According to r²SCAN, Mg1 N4 Sc2 Sn1 (Pmm2) has a unit-cell edge length a of 3.640 angstrom, a lattice constant b of 4.523 angstrom and a lattice parameter c of 6.456 angstrom.
At the HSE level, In1 S6 Sc3 (R3) shows a unit-cell edge length a of 6.492 angstrom and a lattice parameter c of 17.56 angstrom.
According to r²SCAN, Ni1 Pd2 Zn1 (P4/mmm) has a unit-cell edge length a of 4.247 angstrom and a lattice parameter c of 2.944 angstrom.
At the r²SCAN level, Fe13 Ge3 (Pm-3m) shows a unit-cell edge length a of 5.769 angstrom. Measurements on it find a = 5.763 Å.
At the r²SCAN level, Cr1 Rh5 (Cmmm) shows a unit-cell edge length a of 3.784 angstrom, a lattice constant b of 11.39 angstrom, a lattice parameter c of 3.788 angstrom, a theoretical density of 11.52 g cm⁻³, a mean nearest-neighbour (NN) spacing of 2.663 angstrom and a shortest interatomic distance of 2.657 angstrom.
According to r²SCAN, Co2 Ti5 (P-1) has a unit-cell edge length a of 5.576 angstrom, a lattice constant b of 5.617 angstrom and a lattice parameter c of 7.371 angstrom.
According to r²SCAN, Al1 Cu1 Ga4 Te8 (P-42m) has a unit-cell edge length a of 5.956 angstrom and a lattice parameter c of 12.04 angstrom.
At the r²SCAN level, Au2 Bi1 Sr2 (P4/mbm) shows a unit-cell edge length a of 8.200 angstrom, a lattice parameter c of 4.266 angstrom, a theoretical density of 9.009 g cm⁻³, a mean nearest-neighbour (NN) spacing of 3.022 angstrom and a mean separation ⟨d⟩ between bismuth and its 4 closest neighbors of 3.274 angstrom.